[DFT (PBE)] trigonal Al2SrSi2 (P-3m1, no. 164), substitutional Zn on the Al site, 1 in 12: density of electronic states g(E) within roughly 0.4 eV on either side of the Fermi level = 0.175 states/eV per atom
[DFT (PBE)] In2GaAl2P5 (Cm): electron effective mass = 0.12 m_0